DFT results

Ba1 Hf1 S3 [Cmmm, orthorhombic], Hf-site vanadium, substitution level 1/6
functional: GGA-PBEsol
net spin magnetisation per cell: 1 Bohr magnetons
largest on-site spin moment: 0.879 Bohr magnetons

Al1 C2 K1 O6 [R-3, rhombohedral], O-site N (NO), N doping level: 16.7%
functional: r²SCAN
net spin magnetisation per cell: 1 Bohr magnetons
largest on-site spin moment: 0.462 Bohr magnetons

Ba1 O4 Y2 [Cmcm, orthorhombic], neutral missing Y atom (VY), simulation box of 28 atoms
functional: GGA-PBEsol
net spin magnetisation per cell: 3 Bohr magnetons
largest on-site spin moment: 0.558 Bohr magnetons

I1 O6 Rh1 Sr1 [P312, trigonal], neutral interstitial F (F_i), simulation box of 27 atoms
functional: GGA-PBEsol
net spin magnetisation per cell: 1 Bohr magnetons
largest on-site spin moment: 0.131 Bohr magnetons